According to HISS, interstitial O in amorphous Ga-Zn-O with an Ga/Zn atomic ratio of 5/1 (remark: a learned potential made the glass; not checked against measurements; a lower hop is often missed) has a standard deviation over sites of the lowest single-hop barrier (charge -2, the spare oxide ion moves on) of 0.42 eV.